Calculated properties

* Hf1 N2 W1 (No. 187), +4.5% (0001) biaxial strain: optB88-vdW electronic density of states near the Fermi level (within about 0.2 eV) 0.443 states/eV per atom, ⟨v_F⟩ 3.448 10⁵ m/s, E(ε) − E(0) 66.83 meV atom⁻¹, average in-plane stress (tensile positive) 20.31 GPa
* IrMoO5 (Amm2): PBEsol electronic density of states near the Fermi level (within about 0.2 eV) 0.267 states/eV per atom